DFT results

r2SCAN run on FeIr4ZnGa2 (P4/mmm), neutral N interstitial, 32-atom cell finished: density of states within about 0.4 eV of the Fermi level = 0.248 states/eV per atom, spin polarisation near the Fermi level = 12.92 %, net spin moment of the cell = 16.46 μB, largest spin moment on one atom = 3.409 μB
r2SCAN run on monoclinic Ag3AuBa3 (C2/m) finished: density of states within about 0.4 eV of the Fermi level = 0.596 states/eV per atom
r2SCAN+SOC run on monoclinic TaSi2C3 (Cm), C_Si⁰ (site 4 of 4), 36-atom cell finished: density of states within about 0.4 eV of the Fermi level = 0.222 states/eV per atom
rev-vdW-DF2 run on tetragonal GaInCa2N2 (P4mm), Y_Ca (site 1 of 2), 1 in 8 (remark: doubtful) finished: density of states within about 0.4 eV of the Fermi level = 0.111 states/eV per atom
HSE03 run on tetragonal RuNiCaGe2 (I-4m2), N_i⁰, 25-atom cell finished: density of states within about 0.4 eV of the Fermi level = 0.302 states/eV per atom
HSEsol run on tetragonal Mn4YLaSi4 (P4/mmm) finished: density of states within about 0.4 eV of the Fermi level = 0.284 states/eV per atom, spin polarisation near the Fermi level = -32.86 %, largest spin moment on one atom = 4.075 μB
r2SCAN+rVV10 run on hexagonal Sn6Mn6Lu (P6/mmm), Pb_Sn (site 2 of 3), 1 in 18 finished: density of states within about 0.4 eV of the Fermi level = 0.647 states/eV per atom, spin polarisation near the Fermi level = -42.88 %, net spin moment of the cell = 62.71 μB, largest spin moment on one atom = 3.821 μB
LDA run on tetragonal WSi (P4/nmm), As_Si, 1 in 16 finished: density of states within about 0.4 eV of the Fermi level = 0.298 states/eV per atom
r2SCAN+SOC run on orthorhombic AlPd4La (Cmmm), Ba_La, 1 in 6 finished: density of states within about 0.4 eV of the Fermi level = 0.322 states/eV per atom
HSE06 run on tetragonal Mo3Ta3C4 (P4mm), Ta_Mo⁰ (site 1 of 3), 40-atom cell finished: density of states within about 0.4 eV of the Fermi level = 0.361 states/eV per atom
HISS run on tetragonal Ni5V4 (I4/mmm), Zn_Ni (next to 8 Ni and 4 V), 1 in 15 finished: density of states within about 0.4 eV of the Fermi level = 0.561 states/eV per atom
MVS run on tetragonal AuLa2Sb4 (P-4m2) finished: density of states within about 0.4 eV of the Fermi level = 0.387 states/eV per atom
r2SCAN+rVV10 run on tetragonal CoMn2V3 (P4/mmm), Mn_Co⁰, 24-atom cell (remark: doubtful) finished: density of states within about 0.4 eV of the Fermi level = 0.767 states/eV per atom, spin polarisation near the Fermi level = 1.40 %, net spin moment of the cell = 4.865 μB, largest spin moment on one atom = 2.536 μB
r2SCAN run on tetragonal In5Rh (I4/mcm), Sn_In (10-fold site), 1 in 20 (remark: doubtful) finished: density of states within about 0.4 eV of the Fermi level = 0.375 states/eV per atom
HSE06 run on NbRhAs2 (Pnma), Au substituting for Rh, 1 in 8 finished: density of states within about 0.4 eV of the Fermi level = 0.283 states/eV per atom
LDA+SOC run on cubic Al12W (Im-3) finished: density of states within about 0.4 eV of the Fermi level = 0.342 states/eV per atom
LDA run on GaAl3N3Sb, sheet (remark: doubtful) finished: density of states within about 0.4 eV of the Fermi level = 0.147 states/eV per atom
PBEsol run on InTi2N MAX phase, B_N, 1 in 8 finished: density of states within about 0.4 eV of the Fermi level = 0.505 states/eV per atom
HLE17 run on Co2FeAl (Fm-3m), Si substituting for Al, 1 in 8 (remark: doubtful) finished: density of states within about 0.4 eV of the Fermi level = 0.234 states/eV per atom, spin polarisation near the Fermi level = 37.45 %
r2SCAN+rVV10 run on Ba3LaTi4O12 (P4/mmm), Hf substituting for Ba (site 2 of 3), 1 in 6 finished: density of states within about 0.4 eV of the Fermi level = 0.337 states/eV per atom
optB86b-vdW run on B2 RuV, Cr_V, 6.25% Cr finished: density of states within about 0.4 eV of the Fermi level = 1.389 states/eV per atom, spin polarisation near the Fermi level = 7.46 %, net spin moment of the cell = 5.097 μB, largest spin moment on one atom = 2.508 μB
BEEF-vdW run on Co5Ga3Sn2 (P21/m), neutral Sn interstitial, 40-atom cell finished: density of states within about 0.4 eV of the Fermi level = 0.959 states/eV per atom
HSE06 run on monoclinic Al6Ni3NbTa2 (Cm), v_Al⁰ (site 4 of 6), 36-atom cell finished: density of states within about 0.4 eV of the Fermi level = 0.494 states/eV per atom
HSE03 run on trigonal NbHf2S3Te3 (P3m1) finished: density of states within about 0.4 eV of the Fermi level = 0.365 states/eV per atom